Computed values

When a surface Zr atom (bonded to 6 O, and to S of the adsorbate; 1.2 Å below the adsorbate-free surface's top heavy atom) beside reacted HexSH (split into C6H13S (on Zr) and H (on O)) on hydroxylated monoclinic ZrO$_{2}$($\bar{1}$11) surface (4.5 bridging OH/nm²) (coverage 0.75 × 10¹⁴ cm⁻²) is calculated with PBEsol ΔSCF on r2SCAN+rVV10 geometries (remark: its lab check passed, but had no case like this; its calibration, in a metal, may not carry over; other products may be lower; less sure for a transition metal in a compound), the zirconium 3d5/2 ionisation energy referred to the adsorbate-free surface's vacuum level after calibration against a single measured line is 185.72 eV.